| crystal | system | method | remark | ¹⁷O quadrupole coupling C_Q (eQV_zz/h) [MHz] | ηQ |
|---|---|---|---|---|---|
| a-InGaZnO4 (cooling rate 3 K/ps) | O atom (bonded to 2 In, 1 Ga and 1 Zn; 2.88 Å from the defect) at an O vacancy (charge 0; the missing O was bonded to 2 In and 1 Ga; nearest metals Ga at 1.6 Å, In at 1.8 Å, In at 2.4 Å, Ga at 3.3 Å and Zn at 3.4 Å) | r2SCAN | such values missed their lab check; a learned potential made the glass | -2.51 | 0.88 |